Crystal	Space group	Case	Method	Remark	a_iso(²⁷Al) [MHz]	Axial part b of the aluminum-27 hyperfine interaction (A∥ = A_iso + 2b) [MHz]
AlN	-	Zn on the Al site next to Zn on the Al site (ZnAl–ZnAl), charge 0, spin 1, about Cs symmetry, nucleus: Al with 4 N at 1.87 to 1.90 Å, 1.87 Å from the atom with the most spin, mean of 2 alike	DD-PBE0 on HSE06 geometries	sensitive to the k-mesh; the isotropic part lacks core polarization	-13.1	0.52
α-Al2O3	-	Hf on the Al site next to Zn on the Al site (HfAl–ZnAl), charge +1, spin 1/2, about C1 symmetry, nucleus: Al with 6 O at 1.83 to 1.99 Å, 1.95 Å from the atom with the most spin	r2SCAN on HSE06 geometries	HSE06, which gave the structure, may spread the hole too far; the isotropic part lacks core polarization	-9.81	0.53
rutile GeO2	P4_2/mnm, #136	Al on the Ge site next to N on the O site (AlGe–NO), charge +1, spin 1/2, about C1 symmetry, nucleus: Al with 5 O at 1.76 to 1.97 Å and 1 N at 1.89 Å, part of the defect, 1.89 Å from the atom with the most spin	PBEsol on HSE06 geometries	this charge is never the stable one; the isotropic part lacks core polarization	-11.5	1.79
HfO2	Pca2_1, #29	Al on the Hf site next to Si on the Hf site (AlHf–SiHf), charge 0, spin 1/2, about C1 symmetry, nucleus: Al with 5 O at 1.86 to 1.95 Å, part of the defect, 1.95 Å from the atom with the most spin	r2SCAN on HSE06 geometries	a lower, rearranged state exists; the electron may be partly the host's own; the isotropic part lacks core polarization	-24.9	0.67
ordered Hf0.5Zr0.5O2	Pc, #7	Al on the Hf site next to Sc on the Hf site (AlHf–ScHf), polar orthorhombic phase, Hf and Zr in alternate (001) planes, charge -1, spin 1/2, about C1 symmetry, nucleus: Al with 6 O at 1.91 to 2.01 Å, part of the defect, 1.91 Å from the atom with the most spin	PBEsol on HSE06 geometries	this charge is never the stable one; the isotropic part lacks core polarization	-25.5	0.89
h-BN	P6_3/mmc, #194	Al on the B site next to N on the B site (AlB–NB), at the measured lattice, charge -1, spin 1/2, about C1 symmetry, nucleus: Al with 3 N at 1.80 Å, part of the defect, 2.41 Å from the atom with the most spin	HSE06	this charge is never the stable one; a lower, rearranged state exists; the isotropic part lacks core polarization	405	29.1
zircon-type HfSiO4	-	Al on the Si site next to N on the O site (AlSi–NO), charge +3, spin 1/2, about C1 symmetry, nucleus: Al with 4 O at 1.70 to 1.81 Å, part of the defect, 2.91 Å from the atom with the most spin	PBEsol on HSE06 geometries	the isotropic part lacks core polarization	-0.43	0.68
bixbyite In2O3	-	Al on the In site next to Mo on the In site (AlIn–MoIn), charge +1, spin 1, on the In site with 6 O at a mean 2.18 Å and the In site with 6 O at a mean 2.19 Å, about C1 symmetry, nucleus: Al with 6 O at 1.94 to 2.15 Å, part of the defect, 3.3 Å from the atom with the most spin	DD-PBE0 on HSE06 geometries	the isotropic part lacks core polarization	12.0	0.81
GaN	-	Al on the Ga site next to F on the N site (AlGa–FN), charge +1, spin 1/2, about Cs symmetry, nucleus: Al with 1 F at 1.81 Å and 3 N at 1.85 to 1.86 Å, part of the defect, 3.56 Å from the atom with the most spin	DD-PBE0 on HSE06 geometries	this charge is never the stable one; the isotropic part lacks core polarization	1.79	1.49